First-principles data

## BaCuSn (space group P-6m2), Co substituting for Cu, 1 in 8
PBEsol results
density of states within about 0.4 eV of the Fermi level: 0.740 states/eV per atom
spin polarisation near the Fermi level: -5.84 %
net spin moment of the cell: 2.135 μB
largest spin moment on one atom: 1.361 μB

## NbGaO4 (110) surface (space group No. 109), slab thickness = 4.6 Å
r²SCAN results
surface energy: 0.91 J/m²

## Mo2VSnS8 (space group Imm2)
LDA results
density of states within about 0.4 eV of the Fermi level: 0.326 states/eV per atom
spin polarisation near the Fermi level: 10.72 %
largest spin moment on one atom: 0.695 μB

## BiPdCa (space group No. 62)
HSE06 results
density of states within about 0.4 eV of the Fermi level: 0.385 states/eV per atom

## CdPb4S5 (001) surface (space group No. 87), slab thickness = 5.9 Å
HSE06 results
theoretical band gap: 2.47 eV

## Ga6Mg2Ba (space group No. 71)
PET-OMat-S (machine-learned potential) results
bulk modulus: 43 GPa

## In7P3As4 (space group No. 160), V_In (q = 0) defect (site 4 of 7), calculated in a cell of 42 atoms
r²SCAN results
mean outward shift of the defect site's first shell of neighbours: -0.209 Å
largest shift of a host atom: 0.281 Å

## Ga2PdCaSi (space group No. 5)
vdW-DF-C09 results
theoretical band gap: 0.00 eV

## CuPd3Fe (space group No. 63)
EAM (force field) results
volume: 13.7 Å³ per atom

## SrZnCl4 (space group I41/a), (001) surface, 7.1 Å film
HSE06 results
theoretical band gap: 5.94 eV

## ScNi2Zn10 (space group P-1), Ag substituting for Ni, 1 in 4
HSE06 results
substitution energy: 0.83 eV

## CrB-type NbB (100) surface, slab thickness = 9.8 Å
LDA results
remark: doubtful: it includes the strain energy of another functional's geometry
surface energy: 4.24 J/m²

## Ga9Zr2Y (space group No. 123), Ti_Zr defect, 1 in every 4 substituted
PBEsol results
density of states within about 0.4 eV of the Fermi level: 0.399 states/eV per atom

## ZnCuAs (space group No. 186)
r2SCAN+SOC results
remark: doubtful: it includes the strain energy of another functional's geometry
energy of formation: -0.11 eV per atom

## ZnCd3Se3Te (space group No. 8)
PET-OMat-S (machine-learned potential) results
shear modulus (Hill average): 16.15 GPa
Young's modulus (Hill average): 43.07 GPa
Poisson's ratio (Hill average): 0.333
longitudinal speed of sound in a polycrystal: 3.477 km/s
transverse speed of sound in a polycrystal: 1.738 km/s
elastic Debye temperature: 187.3 K

## InCuMgTe3 (010) surface (space group No. 8), slab thickness = 8.9 Å
r²SCAN results
surface energy: 0.34 J/m²

## Ga2Te5 (space group Cmc21), sheet, 2 layers
HSE12s results
remark: doubtful
electron affinity: 3.95 eV

## Pt2Se3Te (space group No. 12)
MS-PBEl results
density of states within about 0.4 eV of the Fermi level: 0.305 states/eV per atom

## Cs2RbInI4 (space group P2/m), Hg substituting for In, 1 in 4
r2SCAN+D4 results
net spin moment of the cell: 1 μB
largest spin moment on one atom: 0.449 μB

## Mg3BN3 (space group P63/m), (0001) surface, 4.5 Å film
sX-LDA results
ionization potential: 5.48 eV

## Co3Fe (space group No. 139)
HSE06 results
density of states within about 0.2 eV of the Fermi level: 0.463 states/eV per atom
spin polarisation near the Fermi level: -55.41 %
largest spin moment on one atom: 3.171 μB

## Al3Rh2Fe (110) surface (space group No. 123), slab thickness = 6.2 Å
HSE06 results
work function: 4.73 eV

## CuAgBa2Te2F2 (space group No. 115), V_Ag (q = 0) defect, 32-atom simulation cell, with respect to the elemental phases
r²SCAN results
defect formation energy: 0.22 eV

## AlPt5Mg4 (space group No. 123), Mg_Pt (q = 0) defect (site 1 of 3), calculated in a cell of 40 atoms
LDA results
density of states within about 0.4 eV of the Fermi level: 0.250 states/eV per atom